Simulation summary

DSH run on 3R-AlCuO2 finished: median optical transition energy = 8.402 eV